The etch step (*O)2SiF2 + HF(g) + MeOH(g) → (*O)SiF3 + *OH + CH3OH(g) (HF breaking the Si-O back bond, with MeOH as the proton's relay) on low-quartz SiO2 (0001) surface covered with geminal silanols at 9.7 OH groups per nm² (1.44 nm² surface cell) was studied in HSE06-D3(BJ)//r²SCAN+rVV10 (remark: not checked against measurements; a better way to the gas may need less), where its E_des of the gaseous product equals 0.45 eV.